Simulation summary

compound; case; theory; remark; molecular adsorption energy (negative if bound) [eV]
amorphous HfO2 with 6.7 OH per 100 Å² of surface; "H2O adsorbed on a full inhibitor layer of ethanethiol (bound by EtSH + OH* → C2H5S* + H2O; 3.3 per nm²), 1.19 nm² of surface per supercell"; r2SCAN+rVV10; "this method missed its lab check on layers' densities and losses; one patch of a glass that a learned potential made; the reference surface relaxed to a lower form"; -0.76